DFT results

## amorphous multicomponent oxide with In, Ga and Zn cations in a mole ratio of 1:3:2, Zn atom (neighbours O at 1.98, 2.07 and 2.14 Å; H at 1.86 Å; nearest metal Ga at 2.50 Å; 1.41 Å from the defect) at an O vacancy holding one H (charge -1; as H on metal; the missing O was bonded to 1 In, 1 Ga and 2 Zn; nearest metals Zn at 1.4 Å, Ga at 1.6 Å, Zn at 2.3 Å, In at 2.4 Å and Ga at 3.4 Å)
r2SCAN ΔSCF results
remark: not checked against measurements; a learned potential made the glass; it may ionize in a larger cell; metals trap two of the electrons, and in HSE06 such forms are almost never as stable as charge +1; without the cell's charged background, about 0.2 eV higher per unit of positive charge
ΔBE(Zn 2p) relative to the Zn mean in the defect-free film: -0.33 eV

## the reaction RuCl4* + Al* → RuCl3* + AlCl* on Ru(0001)
harmonic transition-state theory on optB88-vdW//rev-vdW-DF2 results
remark: the same calculation in rev-vdW-DF2 missed its lab check on barriers; further bonds break past the saddle
log10 of the site-normalized forward rate constant in s⁻¹ at unit coverages, 200 °C: 9.7
log10 of the site-normalized forward rate constant in s⁻¹ at unit coverages, 300 °C: 10.3
log10 of the site-normalized forward rate constant in s⁻¹ at unit coverages, 400 °C: 10.6
log10 kb (s⁻¹ per site, unit coverages) at 300 °C: 6.2